With r2SCAN meta-GGA, we obtain for the rubidium sodium silver hydride RbNaAgH3 [P21/m] a heat of formation of -0.1 eV atom⁻¹. With r2SCAN meta-GGA, we obtain for the rhenium germanide Re3Ge7 [Cmcm] a heat of formation of 0.0 eV atom⁻¹. With r2SCAN meta-GGA, we obtain for intermetallic Hf5Ni2Pt [Ibam] a heat of formation of -0.5 eV atom⁻¹. With r2SCAN meta-GGA, we obtain for intermetallic RhIr4 [I4/m] a heat of formation of 0.0 eV atom⁻¹.